crystal; space group; case; theory; remark; result
wurtzite-type GaN with boron substituted on 12.5% of the cation sites; -; no applied stress, one quasirandom Ga42B6N48 supercell, single-domain homogeneous reversal by way of the h-BN-type structure; r²SCAN+rVV10; -; "cell volume per cation at the saddle point 21.92 Å^3; c/a ratio at the transition state 1.598; calculated E_g (at the transition state) 2.30 eV"
beta-Ga2O3; C2/m; F migration by the interstitial mechanism, path: the lowest for long-range travel along one line, charge -1; PBEsol; not checked against measurements; "lowest eigenvalue of the saddle-point elastic dipole tensor relative to the orientation-averaged ground state (positive for lattice expansion) -6.8 eV; intermediate principal value of the saddle-point elastic dipole tensor relative to the orientation-averaged ground state (positive = expansive) -0.5 eV; largest eigenvalue of ΔP_ij = P_ij(saddle) − ⟨P_ij(ground state)⟩ averaged over orientations (positive for lattice expansion) 2.8 eV"
antipolar orthorhombic (Pbca) HfO2 with Al on 12.5% of the cation sites and compensating vacancies on 3.12% of the O sites, with the dopants filling adjacent cation planes in turn, normal to the polar phase's b axis; -; Hf28Al4O62 supercell, cell shape and volume relaxed to zero stress; r2SCAN; not checked against measurements; "shortest lattice parameter of the pseudocubic cell 4.951 angstrom; intermediate-length cell edge in the pseudocubic setting 5.032 angstrom; longest pseudocubic lattice constant 5.197 angstrom"
freestanding Hf0.5Zr0.5O2 membrane with (100) faces and 6 cation layers, derived from the monoclinic P21/c polymorph; -; alternating Hf/Zr layers, 1 substitution(s) of 2 F for one O per 27 Å² cell on each side; one-shot HSE06 on r²SCAN+rVV10 orbitals and geometries; "not checked against measurements; the k-mesh can miss a band edge"; "electron affinity χ referenced to the bulk CBM on the side with the higher vacuum level 4.38 eV; electron affinity from the bulk CBM at the surface with the lower vacuum level 4.27 eV"
layered Ruddlesden-Popper perovskite Ca4Hf3O10; -; P21/c, cell relaxed at zero pressure; PBEsol; "not checked against measurements; the Ruddlesden-Popper cell can't hold tilts that may lower it"; "frequency of the lowest optical mode at Γ in the 34-atom cell without LO-TO splitting 64 cm^-1; ω_max(Γ) (optical modes, 34-atom cell, no LO-TO splitting) 779 cm^-1"
OH-terminated amorphous InGaZnO4 (6.9 OH nm⁻²); -; "surface O atom (bonded to Ga and In, and to Ti of the adsorbate; 0.4 Å below the adsorbate-free surface's top heavy atom) beside the adsorbed product of the step O-H* + Ti(NMe2)4 → O-Ti(NMe2)3* + HNMe2, coverage 0.86 × 10¹⁴ cm⁻²"; HSE06 ΔSCF on r²SCAN+rVV10 geometries; "its lab check passed, but had no case like this; one small patch, and a learned potential made the glass; the surface is metastable, as it has a lower form; the product may have lower forms"; "O 1s XPS peak position on a binding-energy scale zeroed at the adsorbate-free surface's vacuum level and calibrated with one measured line 534.89 eV; O 1s binding energy shift relative to the substrate peak 0.35 eV"
a-In–Ga–Zn–O with cation ratio In:Ga:Zn = 10:1:1; -; "O atom (bonded to 3 In and 1 Ga; 3.12 Å from the defect) at an O vacancy holding one H (charge -1; as H on metal; the missing O was bonded to 2 In and 1 Ga; nearest metals Ga at 2.0 Å, In at 2.7 Å, In at 3.0 Å, In at 3.1 Å and In at 3.4 Å)"; HSE06 on r²SCAN geometries; "such values missed their lab check; a learned potential made the glass; it may ionize in a larger cell; metals trap two of the electrons, and in HSE06 such forms are almost never as stable as charge +1; includes a lasting rearrangement of the glass"; ¹⁷O quadrupolar coupling constant C_Q 3.81 MHz
cuprite (copper(I) oxide); -; interstitial hydrogen atom next to an interstitial hydrogen atom, lowest-energy configuration for each charge state; HSE06; "the supercell may bias an open shell's anisotropy; not checked against measurements"; "lower bound over defect orientations of the formation energy change per unit tensile biaxial strain in the (001) plane, charge +1, Fermi level at VBM -48 meV/%; largest (most positive) strain derivative of the formation energy among defect orientations, (001) biaxial tension, charge state +1, Fermi level at the valence band maximum -13 meV/%; dE_f/dε for uniaxial stress ∥ [110] (ε > 0 in tension, q = +1, E_F = E_VBM, min. over orientations) -28 meV/%; upper limit over orientations of the formation energy vs. tensile strain slope, uniaxial stress along [110], charge +1, Fermi energy at the valence band edge 10 meV/%"